We ran r²SCAN on a Ti-on-Zr substitution (TiZr) (8-fold site) in ZrNiCuAl in P6̄m2 (1/8 substitution) and found that its substitutional energy is 0.44 eV. When a F-on-O substitution (FO) (site 3 of 7) in ordered Ge₀.₂Si₀.₈O₂ in Cm (1/20 substitution) is calculated with SevenNet-0+D3(BJ) (machine-learned potential), the substitutional energy is 1.66 eV. We ran PET-OMat-S (machine-learned potential) on Sb substituting for Si in Mg2SiO4 in P-3m1 (1 in 6) and found that its substitutional energy is 6.32 eV. When a Ca-on-Li substitution (CaLi) in LiTiIrSi in F4̄3m (1/16 substitution) is calculated with PBEsol, the substitutional energy is 2.78 eV. When an In-on-Ag substitution (InAg) in SrMg₉Ag₂ in P6/mmm (1/12 substitution) is calculated with BEEF-vdW (remark: doubtful: it includes the strain energy of another functional's geometry), the substitutional energy is 0.12 eV. When a Sn-on-Al substitution (SnAl) in Pt₂CuAl in P4/mmm (1/8 substitution) is calculated with vdW-DF2 (remark: doubtful: it includes the strain energy of another functional's geometry), the substitutional energy is 2.12 eV. When a Cd-on-Li substitution (CdLi) in LiCaSb in Pnma (1/8 substitution) is calculated with vdW-DF (remark: doubtful: it includes the strain energy of another functional's geometry), the substitutional energy is 1.60 eV. When Pt substituting for Nb in AlB2-type NbB2 in P6/mmm (1 in 8) is calculated with r²SCAN (remark: doubtful: it includes the strain energy of another functional's geometry), the substitutional energy is 4.00 eV. When a Fe-on-Ru substitution (FeRu) in four-layer hexagonal BaRuO₃ (1/8 substitution) is calculated with LDA (remark: doubtful: it includes the strain energy of another functional's geometry), the substitutional energy is -0.22 eV. When an Al-on-Sn substitution (AlSn) (site 2 of 4) in La₃Ru₂Sn₇ in P2/m (1/14 substitution) is calculated with MACE-MPA-0 (machine-learned potential), the substitutional energy is 0.21 eV. We ran r²SCAN on an Al-on-Cd substitution (AlCd) (site 1 of 5) in Cd₅ZnSe₆ in P1 (1/10 substitution) and found that its substitutional energy is 0.67 eV. We ran rVV10 on a P-on-Te substitution (PTe) (next to 5 Pb and 1 Sn) in Pb₆SnTe₇ in R3̄ (1/14 substitution) (remark: doubtful: it includes the strain energy of another functional's geometry) and found that its substitutional energy is 1.32 eV. We ran optB88-vdW on a K substitutional on Rb in ordered Cs0.75Rb0.25Br in I4/mmm (1-in-5 replacement) (remark: doubtful: it includes the strain energy of another functional's geometry) and found that its substitutional energy is 0.11 eV. When a Ge-on-Sb substitution (GeSb) (next to 6 Zr) in HfZrBiSb in P3̄m1 (1/8 substitution) is calculated with r²SCAN, the substitutional energy is -0.69 eV. When an Au-on-Rh substitution (Au(Rh)) (next to 4 Rh, 8 Ti and 2 V) in Ti₆VRh₅ in C2/m (1/15 substitution) is calculated with mBEEF (remark: doubtful: it includes the strain energy of another functional's geometry), the substitutional energy is 1.29 eV. When a Tl-on-Ga substitution (TlGa) in LaPdGaAl in R3m (1/8 substitution) is calculated with PET-OMAD-S (machine-learned potential), the substitutional energy is 0.72 eV. We ran PBEsol on F substituting for O in BNbO4 in F-43m (1 in 16) and found that its substitutional energy is 1.63 eV. When an As-on-Nb substitution (AsNb) (8-fold site) in Nb₅Si₃ in P6₃/mcm (1/20 substitution) is calculated with PET-OMat-S (machine-learned potential), the substitutional energy is 1.99 eV. When Si substituting for Ge in TiRuGe in Pnma (1 in 8) is calculated with PET-OMat-S (machine-learned potential), the substitutional energy is -0.73 eV. We ran r2SCAN+SOC on Pt substituting for Ag in Au2Ag in I4/mmm (1 in 9) (remark: doubtful: it includes the strain energy of another functional's geometry) and found that its substitutional energy is 0.05 eV. When Hf substituting for Ti (7-fold site) in Ti5Se4 in I4/m (1 in 15) is calculated with optB88-vdW (remark: doubtful: it includes the strain energy of another functional's geometry), the substitutional energy is 0.33 eV. When an Au-on-Ir substitution (AuIr) in ZrTaIr₂ in P4/mmm (1/16 substitution) is calculated with vdW-DF2 (remark: doubtful: it includes the strain energy of another functional's geometry), the substitutional energy is 1.45 eV. When a Ru-on-Rh substitution (RuRh) in Sc₄RhNi₂Zn in R3̄m (1/4 substitution) is calculated with PBEsol, the substitutional energy is 0.69 eV. We ran r²SCAN on Se substituting for N (5-fold site) in Mg3BN3 in P63/mmc (1 in 24) (remark: doubtful) and found that its substitutional energy is 1.85 eV.